{"formula": "amorphous In-Ga-Zn oxide (In:Ga:Zn = 1:3:6)", "case": "Ga atom (bonded to 4 O; 3.80 Å from the defect) at interstitial H (charge -1; as H on metal; nearest metals Zn at 1.6 Å, Zn at 1.8 Å, Zn at 2.6 Å, Ga at 2.9 Å and Ga at 3.4 Å)", "xc": "r2SCAN", "remark": "not checked against measurements; a learned potential made the glass; usually not the lowest form at this charge; includes a lasting rearrangement of the glass; without the cell's charged background, about 0.2 eV higher per unit of positive charge; with the core hole its sign may differ", "initial-state Ga 1s binding-energy shift (relative to its element's mean in the defect-free film) [eV]": 0.14, "initial-state Ga 1s binding-energy shift (relative to the same atom without the defect) [eV]": 0.06}
{"formula": "amorphous In-Ga-Zn oxide (In:Ga:Zn = 10:1:1)", "case": "Ga atom (neighbours O at 1.85, 1.85, 2.03 and 2.12 Å; H at 1.66 Å; nearest metal In at 3.04 Å; 1.66 Å from the defect) at an O vacancy holding two H (charge +2; as one H on metal and a hydroxyl; the missing O was bonded to 3 In and 1 Ga; nearest metals Ga at 1.8 Å, In at 2.2 Å, In at 2.5 Å, In at 2.8 Å and In at 3.6 Å)", "xc": "r2SCAN", "remark": "not checked against measurements; a learned potential made the glass; includes a lasting rearrangement of the glass; without the cell's charged background, about 0.2 eV higher per unit of positive charge; with the core hole its sign may differ", "initial-state Ga 1s binding-energy shift (relative to its element's mean in the defect-free film) [eV]": 0.31, "initial-state Ga 1s binding-energy shift (relative to the same atom without the defect) [eV]": 0.28}